DFT results

AlN (10-10) face with all top aluminum sites singly occupied by NH2 and all top nitrogen sites singly occupied by hydrogen, surface N atom (bonded to 3 Al, and to Mg of the adsorbate; 1.7 Å below the adsorbate-free surface's top heavy atom) beside the adsorbed product of the step N-H* + MgCp2 → N-Mg(C5H5)* + CpH, coverage 1.08 per nm²
functional: PBEsol ΔSCF on r²SCAN+rVV10 geometries
remark: its lab check passed, but had no case like this; the product may have lower forms
N 1s binding energy (referenced to the vacuum level of the adsorbate-free surface, calibrated to one measured line): 400.63 eV
ΔE_B(N 1s) relative to the substrate line: -0.31 eV

Si(100)-(2×1) with two F atoms per dimer, one at each end, N atom (bonded to 2 C and Hf, and to Si of the surface) of intact adsorbed HfCp(NMe2)3, coverage 0.85 per nm²
functional: HSE06 ΔSCF on r²SCAN+rVV10 geometries
remark: its lab check passed, but had no case like this; partly dissociated, with a bond stretched by over 18%; at best metastable, as a reacted form is lower
N 1s binding energy (referenced to the vacuum level of the adsorbate-free surface, calibrated to one measured line): 405.04 eV

bare cubic TaN(100), distorted, surface N atom (bonded to 5 Ta, and to Si of the adsorbate; 0.6 Å below the adsorbate-free surface's top heavy atom) beside intact adsorbed SiH2(NEt2)2, coverage 0.65 per nm²
functional: PBEsol ΔSCF on r²SCAN+rVV10 geometries
remark: its lab check passed, but had no case like this; the thin slab distorts; the surface is metastable, as it has a lower form; the slab is probably too thin, so it may be 0.4 eV off
binding energy of the N 1s photoemission line (zero at the Fermi level, calibrated using one measured line): 398.17 eV
ΔE_B(N 1s) relative to the substrate line: -0.47 eV

SiO2(101) (α-cristobalite, 4.9 NH2 nm⁻²), surface N atom (bonded to 2 H and Si, and to Al of the adsorbate; donating an H bond to N; 0.3 Å below the adsorbate-free surface's top heavy atom) beside the adsorbed product of the step N-H* + AlMe2(OiPr) → N-AlMe(OiPr)* + CH4, coverage 0.61 per nm²
functional: HSE06 ΔSCF on r²SCAN+rVV10 geometries
remark: its lab check passed, but had no case like this; one of several forms of this termination; the surface is metastable, as it has a lower form; the product may have lower forms
N 1s binding energy (referenced to the vacuum level of the adsorbate-free surface, calibrated to one measured line): 404.46 eV

Ru(0001), with a full layer of H in fcc hollows, N atom (bonded to 2 C and Al) of intact adsorbed Al(NMe2)3, coverage 0.99 per nm²
functional: RPBE ΔSCF on r²SCAN+rVV10 geometries
remark: its lab check passed, but had no case like this; a bond of the surface opens; the hole is probably overscreened in this small cell
binding energy of the N 1s photoemission line (zero at the Fermi level, calibrated using one measured line): 397.33 eV

Ge(100)-p(2×2) (clean, buckled dimers), N atom (bonded to 2 C and Hf, and to Ge of the surface; one of 2 alike) of intact adsorbed HfCp(NMe2)3, coverage 0.78 per nm²
functional: HSE06 ΔSCF on r²SCAN+rVV10 geometries
remark: its lab check passed, but had no case like this; partly dissociated, with a bond stretched by over 18%
N 1s binding energy (referenced to the vacuum level of the adsorbate-free surface, calibrated to one measured line): 403.86 eV

GaN(10-10), with one NH2 on each top Ga and one H on each top N, surface N atom (bonded to 3 H and Ga; donating an H bond to F, donating an H bond to N; 0.1 Å above the adsorbate-free surface's top heavy atom) beside reacted HF (split into F (with no bond to the surface) and H (on N)), coverage 1.01 per nm²
functional: HSE06 ΔSCF on r²SCAN+rVV10 geometries
remark: its lab check passed, but had no case like this; other products may be lower
N 1s binding energy (referenced to the vacuum level of the adsorbate-free surface, calibrated to one measured line): 403.96 eV
ΔE_B(N 1s) relative to the substrate line: 2.77 eV

(001)-oriented monoclinic HfO2 after surface hydroxylation (7.6 × 10¹⁴ OH/cm² in bridging sites), N atom (in C8H26N4Zr; bonded to 2 C and Zr; one of 2 alike) of reacted Zr(NMe2)4 (turned into C8H26N4Zr (with H2 from the slab, on O)), coverage 0.95 per nm²
functional: PBEsol ΔSCF on r²SCAN+rVV10 geometries
remark: its lab check passed, but had no case like this; other products may be lower
N 1s binding energy (referenced to the vacuum level of the adsorbate-free surface, calibrated to one measured line): 403.18 eV

adsorbate-free Pt(111), N atom (in C2H6N; bonded to 2 C, and to 2 Pt of the surface) of the adsorbed product of the step SiMe3* → SiMe2* + Me* (earlier: SiMe3(NMe2) dissociates at its bond to NMe2), coverage 0.94 per nm²
functional: r²SCAN ΔSCF on r²SCAN+rVV10 geometries
remark: its lab check passed, but had no case like this; the program warned about the relaxation's electronic state; the product may have lower forms
binding energy of the N 1s photoemission line (zero at the Fermi level, calibrated using one measured line): 398.50 eV

bare hexagonal La2O3(0001), N atom (bonded to 2 C, and to La of the surface) of intact adsorbed pyridine, coverage 0.83 per nm²
functional: PBEsol ΔSCF on r²SCAN+rVV10 geometries
remark: its lab check passed, but had no case like this; a little less sure, as it converged slowly
N 1s binding energy (referenced to the vacuum level of the adsorbate-free surface, calibrated to one measured line): 404.29 eV

hydroxylated wurtzite ZnO(10-10) (OH_t 3.0 nm⁻², OH_br 3.0 nm⁻², H2O 3.0 nm⁻²), N atom (in C4H12NSi; bonded to 2 C and Si) of the adsorbed product of the step O-H* + SiH2(NEt2)2 → O-SiH2(NEt2)* + HNEt2, coverage 0.75 per nm²
functional: HSE06 ΔSCF on r²SCAN+rVV10 geometries
remark: its lab check passed, but had no case like this; the product may have lower forms
N 1s binding energy (referenced to the vacuum level of the adsorbate-free surface, calibrated to one measured line): 402.81 eV

Si0.5Ge0.5(100) with all dimers as OH–Si–Ge–H, alternating in orientation along the row, N atom (in C8H25N4Zr; bonded to 2 C and Zr; one of 3 alike) of reacted Zr(NMe2)4 (turned into C8H25N4Zr (with H from the slab, on O)), coverage 0.82 per nm²
functional: r²SCAN ΔSCF on r²SCAN+rVV10 geometries
remark: its lab check passed, but had no case like this; one random arrangement of the alloy; other products may be lower
N 1s binding energy (referenced to the vacuum level of the adsorbate-free surface, calibrated to one measured line): 402.11 eV

adsorbate-free Rh(111), N atom (in C2H5N; bonded to 2 C, and to 2 Rh of the surface) of the adsorbed product of the step NMe2* → MeN=CH2* + H* (earlier: NMe2 is adsorbed alone), coverage 1.01 per nm²
functional: r²SCAN ΔSCF on r²SCAN+rVV10 geometries
remark: its lab check passed, but had no case like this; the product may have lower forms
binding energy of the N 1s photoemission line (zero at the Fermi level, calibrated using one measured line): 398.22 eV

(10-10) surface of β-Si3N4 with NH2 and NH coverages of 4.5 and 4.5 nm⁻², surface N atom (bonded to 2 H and Si, and to Zn of the adsorbate; donating 2 H bonds to N; level with the adsorbate-free surface's top heavy atom) beside intact adsorbed ZnEt2, coverage 0.76 per nm²
functional: PBEsol ΔSCF on r²SCAN+rVV10 geometries
remark: its lab check passed, but had no case like this
N 1s binding energy (referenced to the vacuum level of the adsorbate-free surface, calibrated to one measured line): 402.40 eV
ΔE_B(N 1s) relative to the substrate line: 0.92 eV

HfO2/SiO2 (both amorphous) between (001)-oriented TiN electrodes with O added at an areal density of 1.7 nm⁻², N atom (bonded to 1 H at 1.02 Å and 5 Ti at 2.13 to 2.29 Å; bonded to the added H; in the electrode's outer plane against the amorphous HfO2) at interstitial H (1.0 Å outside the electrode's outer plane against the amorphous HfO2) in a stack
functional: PBEsol ΔSCF on r²SCAN geometries
remark: atoms' shifts narrowly missed their lab check; one small model of the interface; the stack has a lower, rebuilt form
N 1s CEBE (zero at E_F, scale calibrated to one measured line): 397.47 eV
N 1s BE shift vs. the mean BE inside the defect-free electrode: 0.07 eV
initial-state component of the N 1s binding-energy shift, referenced to the average peak position inside the electrode in the defect-free structure: -0.35 eV
ΔE_B(N 1s), final-state component, with zero at the mean line inside the electrode of the defect-free stack: 0.42 eV

bare TiN(100), N atom (in C4H12HfN2; bonded to 2 C and Hf) of the adsorbed product of the step Hf(NMe2)3* → Hf(NMe2)2* + NMe2* (earlier: Hf(NMe2)4 dissociates at its bond to NMe2), coverage 0.86 per nm²
functional: PBEsol ΔSCF on r²SCAN+rVV10 geometries
remark: its lab check passed, but had no case like this; the program warned about the relaxation's electronic state; the product may have lower forms; the hole is probably overscreened in this small cell
binding energy of the N 1s photoemission line (zero at the Fermi level, calibrated using one measured line): 398.57 eV
ΔE_B(N 1s) relative to the substrate line: 1.13 eV

(001)-oriented monoclinic ZrO2 after surface hydroxylation (7.5 × 10¹⁴ OH/cm² in bridging sites), N atom (in C7H11HfN; bonded to 2 C and Hf, and to Zr of the surface) of the adsorbed product of the step O-H* + O-Hf(C5H5)(NMe2)2* → (O)2Hf(C5H5)(NMe2)* + HNMe2 (earlier: HfCp(NMe2)3 binds at O-H and loses NMe2 as HNMe2), coverage 0.93 per nm²
functional: PBEsol ΔSCF on r²SCAN+rVV10 geometries
remark: its lab check passed, but had no case like this; the product may have lower forms
N 1s binding energy (referenced to the vacuum level of the adsorbate-free surface, calibrated to one measured line): 402.98 eV